DFT results

r²SCAN gives monoclinic Cs3H(SH)2 (C2) a density of 3.47 g cm⁻³, an energy above the convex hull of competing phases of 71 meV per atom and an atomisation energy per atom of 2.61 eV atom⁻¹. r²SCAN+rVV10 predicts that trigonal AsSeI (P3m1) has a density of 5.43 g cm⁻³, an energy above the convex hull of competing phases of 38 meV per atom and an atomisation energy per atom of 2.55 eV atom⁻¹.